Calculated properties

Task: estimate the one-shot HSE06 on r²SCAN+rVV10 orbitals and geometries result for an isolated slab with 8 metal-atom layers built from bulk P42/nmc HfO2 in the (112) orientation (indexed on a 3.6 × 3.6 × 5.2 Å cell, with 4 H2O taken up on each face per 36 Å² cell) (remark: not checked against measurements; the bare film is only metastable; it may have no barrier to the lower form; sensitive to the arrangement of H; only metastable).
Answer: shift in bulk-based ionization potential from the bare-slab value (averaged over both surfaces) 0.00 eV